Task: estimate the HSE result for the tetragonal Sr2CaSbN (100) surface (P4/mmm) (terminated by a half layer of SrCaN over SrSb, from the bulk band edges).
Answer: ionization energy 2.26 eV

Task: estimate the HSE result for the rhombohedral Ba2MgB6O12 (0001) surface (R-3) (terminated by Ba over B3O6, from the bulk band edges).
Answer: ionization energy 6.39 eV

Q: What does r2SCAN+rVV10 give for the (101) surface of Al2SiTe (I-42d) (ending in half a plane of Al over Te, from the bulk band edges)?
A: The ionization energy is 4.95 eV.

Task: estimate the HSE result for the rhombohedral Ag2Nb4O11 (10-14) surface (R-3c) (terminated by O over Ag, from the bulk band edges).
Answer: ionization energy 7.39 eV